DFT-r2SCAN run on V2Se5 [#139], pressure: 6 GPa finished: volumetric strain = -18.35 %
DFT-PBE run on Co3Pd [#166] finished: average DOS within approximately ±0.2 eV of the Fermi level = 1.171 states/eV per atom, average Fermi velocity = 2.847 10⁵ m/s, spin polarisation near the Fermi level = -71.97 %, largest local spin magnetic moment μ_spin = 1.774 μ_B